First-principles data

Task: estimate the HSE06 result for Mn4Nb2O9 (space group P-3c1, No. 165) (remark: in its own antiferromagnetic order).
Answer: net spin moment 0.00 μB/atom

Task: estimate the PBE+D3 result for hexagonal vanadium diboride.
Answer: net spin moment 0.00 μB/atom